With LDA, we obtain for HfO4Si in Cmmm, No. 65 (+2.4% biaxial strain in the (010) plane, other dimensions held) a hole effective mass (harmonic mean over directions) of 1.616 mₑ.
Calculations on Li10O9Zn4 in P42/nmc, No. 137 with SG4 yield a hole effective mass (harmonic mean over directions) of 1.793 mₑ.